Simulation summary

crystal; symmetry; functional; calculated band gap [eV]
CPTaW; #156; SCAN; 0.0